Simulation summary

Task: estimate the r2SCAN on r2SCAN+rVV10 geometries result for a surface Si atom (bonded to O and 2 C, and to O of the adsorbate; 1.2 Å below the adsorbate-free surface's top heavy atom) beside reacted O3 (turned into CH3O3 (with CH3 from the slab, on Si)) on α-cristobalite SiO2(101) with 2.4 OSiMe3 and 2.4 OH per nm² (coverage 0.61 per nm²) (remark: one of several forms of this termination; other products may be lower).
Answer: Bader charge of Si (ground state) 2.99 e and Bader charge of Si (with the core hole, counting its charge) 2.54 e